DFT results

oxidative addition reaction Mo(CH$_{2}$CHCHCH$_{2}$)$_{2}$ + SiH$_{2}$Cl$_{2}$ → MoH(CH$_{2}$CHCHCH$_{2}$)$_{2}$(SiHCl$_{2}$) in the gas phase by ωB97X-D3(BJ) => Mo Hirshfeld charge (first reactant) 0.45 e, r(Si-H) for the reacting bond of reactant 2 1.47 Å, Mayer bond index for the Si-H bond that reacts in the second reactant 0.94, q$_{Hirshfeld}$(Si) in reactant 2 0.35 e